Simulation summary

r2SCAN+rVV10 predicts that a slab model of the tetragonal HfO₂ (101) surface (P42/nmc, free-standing, 2 cation layers) (Miller indices refer to a 3.6 × 3.6 × 5.2 Å cell, 4 O per 45 Å² cell on each surface replaced by 2 F each) (remark: not checked against measurements; the film left that phase as it relaxed, and what it became depends on the search) has an excess stress per surface in the direction of the 7.13 Å cell edge (positive values tensile) of 0.68 N/m, an excess stress per surface transverse to the 7.13 Å cell edge (positive values tensile) of -0.66 N/m and an excess shear stress per face along the 7.13 Å cell edge (absolute value) of 0.85 N/m.